bond cleavage in isolated FeS⁻ to give Fe + S⁻ by ωB97M-V//ωB97X-D3(BJ) (remark: not checked against measurements; a ground state's spin is unsure) → fragmentation energy at 0 K 2.67 eV
clean Si(111)-2×2 with adatoms, reaction Ga(CH3)3(g) → Ga(CH3)2* + CH3* (dissociative adsorption; Ga(CH3)2 goes to the Si rest atom and CH3 to the Si adatom) at an adatom and the nearest rest atom (bare Si and bare Si), computational cell spanning 1.54 nm^2 by HSE06-D3(BJ)//r2SCAN+rVV10 (remark: its k-points omit Γ, so the gap may be too wide) → calculated band gap of the thin slab before the reaction step (surface states included) 1.11 eV, E_HOMO (slab, vs. vacuum, before reaction) -5.27 eV, E_LUMO − E_vac of the slab before reaction -4.15 eV, calculated transition-state bandgap of the thin slab with surface states included 1.09 eV, calculated final-state thin-slab band gap (products adsorbed, surface states included) 1.01 eV
the gas-phase dissociative ionization e⁻ + TiCl2(OH)2 → TiCl(OH)2⁺ + Cl + 2 e⁻ by r2SCAN-D4//ωB97X-D3(BJ) (remark: not checked against measurements) → thermodynamic energy threshold E_thr at 0 K 12.04 eV
the gas-phase ion-pair formation e⁻ + SnMe(OH) → SnMe⁺ + OH⁻ + e⁻ by CCSD(T)//ωB97X-D3(BJ) (remark: not checked against measurements) → thermodynamic energy threshold E_thr at 0 K 8.97 eV
amorphous Si3N4 with 4.3 NH2 and 4.3 NH per nm², carrying the product of N-H* + Ru(EtCp)2 → N-Ru(EtCp)* + EtCpH, reaction Ru(EtCp)* + H2 → RuH(EtCp)* + H* (with that H on an atom that held the fragment), 1.16 nm² periodic slab model by HSE06-D3(BJ)//r2SCAN+rVV10 (remark: not checked against measurements; its edge-sharing tetrahedra may be unusually reactive; one patch of a glass that a learned potential made; the precursor's own reaction is doubtful; the reference surface relaxed to a lower form; the slab has a lower form) → ΔETS (vs. separated reactants) 0.21 eV, energy change of reaction from isolated reactants to adsorbed products -0.57 eV
bond-breaking step that turns adsorbed AlF3 into adsorbed AlF2 plus fluorine adatom on Al/Ni-terminated NiAl(110) by harmonic transition-state theory on RPBE//rev-vdW-DF2 (remark: no saddle was found on the path) → log10 of the rate constant of the forward reaction in s⁻¹ at 200 °C 7.2, log10 of the rate constant of the forward reaction in s⁻¹ at 300 °C 8.5, log10 of the rate constant of the forward reaction in s⁻¹ at 400 °C 9.4, log10 of the reverse reaction rate per site in s⁻¹ at unit coverages and 300 °C 12.8, log10 of the reactive uptake coefficient per gas-surface collision at T = 300 °C 0.0
cyclo[C(CHCH3)CHCHCHCH] adsorbed on Rh(211) by rev-vdW-DF2 → change in zero-point vibrational energy (ZPVE) upon adsorption -0.01 eV, net charge of the adsorbed species by Bader analysis -0.20 e, Δφ on adsorption at 1.07 nm² per adsorbate -0.81 eV, highest-frequency harmonic mode of the adsorbate 3118 cm-1
gaseous ZnCpEt⁻, doublet, rearranged, anion of: (cyclopentadienyl)(ethyl)zinc by ωB97X-D3(BJ) (remark: the ion is at best metastable) → zero-point energy 3.971 eV
ZrCp(NMe2)3 adsorbed on bare RuAl(110), coverage 1.00 per nm², intact by r2SCAN+rVV10 → net charge of the adsorbed species by Bader partitioning -0.29 e, change in work function on adsorption (ΔΦ) -1.52 eV
decomposition of adsorbed Al(acac)Cl2 to adsorbed Al(acac)Cl plus one Cl adatom on the Al/Ir termination of IrAl(110), acac: acetylacetonate by RPBE//rev-vdW-DF2 (remark: the reactant is unbound in this method, so this means little) → forward activation barrier from the adsorbed reactant 0.37 eV
gaseous SnCl3(OtBu), name: (tert-butoxo)trichlorotin by ωB97X-D3(BJ) → zero-point energy 3.550 eV
clean (10-10) facet of wurtzite-structure ZnO, reaction ZnCl2* + N2H4(g) → ZnCl2(N2H4)* at a top Zn atom (originally bonded to 3 O), in-plane supercell area: 1.34 nm2 by rev-vdW-DF2//r2SCAN+rVV10 (remark: not checked against measurements; a state may be metastable) → ligand-uptake reaction energy -1.70 eV
YAl3N4 [Cm], Ru on Al's site, an ordered alloy, on the 2a site with 4 N neighbours at a mean 1.95 Å, in the growth that favours it most, with chemical potentials relative to the elements of 0 eV for Ru and -2.23 eV for Al by r2SCAN with HSE06 band edges (remark: the host itself is unstable; the chemical potentials are unsure; not checked against measurements) → formation energy ΔEf with the Fermi level at the center of the bandgap 2.88 eV
CH3C(CH2)NCHC adsorbed on Si-terminated CoSi2(111) by r2SCAN+rVV10//rev-vdW-DF2 (remark: the same calculation in rev-vdW-DF2 missed its lab check) → energy of formation from CH4(g), NH3(g) and H2(g) 6.35 eV
Ba-doped polar orthorhombic HfO2 (Pca2₁) with Ba on 3.12% of cation sites and charge-compensating vacancies on 1.56% of O sites, ε_biax = +3%, (111) film, one Hf31BaO63 SQS, monodomain, axes: 1 long, 3 along P (P = 0 in fluorite) by r2SCAN (remark: not checked against measurements; functionals disagree widely) → piezoelectric coefficient e33 -3.15 C/m2
In-doped puckered SnS monolayer, In on the Sn sublattice, free-standing by rev-vdW-DF2 (remark: such values missed their lab check) → ε(+/-) − Ev 0.58 eV, Ec − ε(+/-) 0.93 eV, ε(+1/-1) vs. vacuum -4.21 eV
gas-phase reaction SiF3(O2CH) → SiF3 + O2CH by a collision-limit estimate on PBE0-D3(BJ) (remark: not checked against measurements) → upper bound on log10(k∞/s⁻¹) at 200 °C -35.1, upper bound on log10(k∞/s⁻¹) at 300 °C -25.7, upper bound on log10(k∞/s⁻¹) at 400 °C -19.0
the gas-phase dissociative ionization e⁻ + GaMeI2 → GaI2 + CH3⁺ + 2 e⁻ by PBE0-D3(BJ)//ωB97X-D3(BJ) (remark: not checked against measurements) → thermodynamic energy threshold E_thr at 0 K 12.86 eV
an intermediate of the gas-phase ligand exchange Nb((CH3)3CN)(N(CH3)2)3 + BH3 → NbH((CH3)3CN)(N(CH3)2)2 + BH2N(CH3)2, singlet, with both the old and the new bonds by ωB97X-D3(BJ) → scissile Nb–N bond distance 2.24 Å, Mayer bond order for the niobium–nitrogen bond that undergoes cleavage in the reaction 0.32, scissile B–H bond distance 1.26 Å, Mayer bond order for the boron–hydrogen bond that undergoes cleavage in the reaction 0.77, niobium–hydrogen distance for the bond that the reaction forms 2.15 Å, Mayer bond index of the Nb-H bond that the reaction creates 0.19
S⁻ production by DEA to gas-phase MoSF4 with MoF4 as the neutral fragment by r2SCAN-D4//ωB97X-D3(BJ) (remark: not checked against measurements) → thermodynamic energy threshold E_thr at 0 K 2.12 eV
cleavage of the Si–Si bond in the Si cluster model SiH2(SiH3)-SiH3 by HF in water, with 3 extra water molecules treated explicitly, 1 mol L⁻¹ etchant, direct pathway involving no adduct by ωB97M-V/C-PCM//B3LYP-D4 (remark: this method missed its lab check) → free energy of activation ΔG_act (25 °C, max. rise from reactants or any prior minimum) 113.1 kJ/mol, log10 of the reaction rate per bond in 1/s from the Eyring equation at 25 °C with 1 M etchant -7.0
ZrO2 [P42/nmc], S on O's site by r2SCAN with HSE06 band edges (remark: an unsure finite-size correction; the host's gap may be too narrow) → ε(6+/2+) − Ev 2.46 eV, Ec − ε(6+/2+) 3.25 eV
amorphous 4:1:1 indium-gallium-zinc oxide, Ga atom (neighbours O at 1.85, 1.86, 1.93 and 2.24 Å; H at 1.69 Å; nearest metal In at 3.08 Å; 1.69 Å from the defect) at an O vacancy holding one H (charge +1; as H on metal; the missing O was bonded to 2 In and 2 Ga; nearest metals Ga at 1.8 Å, Ga at 2.0 Å, In at 2.3 Å, In at 2.4 Å and Ga at 3.4 Å) by LAK on r2SCAN geometries (remark: such values missed their lab check; a learned potential made the glass) → ⁷¹Ga quadrupole coupling C_Q (eQV_zz/h) -21.8 MHz, ηQ 0.42
zinc selenide (ZnSe) [F-43m], 1/2[1-10](110) slip by r2SCAN (remark: not checked against measurements) → unstable SFE with out-of-plane relaxation only 993 mJ/m², u_max/u_slip on the γ-line, with relaxation only perpendicular to the slip plane 0.5, peak restoring shear stress from the GSFE curve, normal-only relaxation 8.75 GPa